[PBEsol] AlCaPtSr [R3m]: elastic constant C13 = 16.72 GPa, elastic constant C33 = 25.59 GPa, elastic constant C44 = 6.87 GPa, Poisson's ratio (Hill average) = 0.373, longitudinal speed of sound in a polycrystal = 2.860 km/s, transverse speed of sound in a polycrystal = 1.287 km/s